AgZnGaAl₂ [I4mm, #107], with the lattice vectors of MgZnGaAl₂
functional: r2SCAN-L
computed VBM–CBM gap: 0.00 eV

Ca₄PbTe₅ [I4/mmm, #139], under an applied pressure of 2 GPa
functional: PBEsol
remark: doubtful
average high-frequency dielectric constant: 10.46
mean long-wavelength refractive index: 3.235

Ti₂PtPd [P4/mmm, #123]
functional: PBEsol
lowest ω_opt(Γ) (< 0 if imaginary): 86.56 cm-1
phonon contribution to the basal-plane electrical resistivity at 300 K: 19.62 uOhm cm
e-ph resistivity at 300 K (I ∥ c): 14.43 uOhm cm
λ: 0.498
300 K electron mean free path: 4.174 nm

GeSi3O8 [P2/m]
functional: PBEsol
bulk elastic modulus: 277 GPa

AgHg2InSeS3 [Cm]
functional: PET-OMat-S (machine-learned potential)
bulk elastic modulus: 45 GPa

CdHg4SSeTe3 [Cm]
functional: Stillinger-Weber (force field)
polycrystalline transverse sound velocity: 1.537 km/s
elastic-constant Debye temperature TD: 164.0 K

IrPt₃ [Pm3̄m, #221]
functional: r2SCAN
ρ: 21.50 g cm⁻³
mean nearest-neighbor separation: 2.769 angstrom
lattice constant a: 3.916 angstrom
mean distance between the platinum site and the 12 closest atoms: 2.769 angstrom

CaAg₂Te₂ [P3̄m1, #164]
functional: PBEsol+D3(BJ)
ΔHf: -0.64 eV per atom

PbMg₂ZnSe₄ [Pm, #6]
functional: r2SCAN
hole effective mass (harmonic mean over directions): 0.720 m_0

Ta2W2Ti [I4mm]
functional: r2SCAN
ΔHf: -0.01 eV per atom

Ca3ZnSn2 [P4/mmm]
functional: PBEsol
c-axis resistivity scaling figure of merit (ρ0λ): 46.29 10⁻¹⁶ Ω m²

Pb₂GeS₂Se [I4/mmm, #139]
functional: r2SCAN
average volume per atom: 25.2 Å³/atom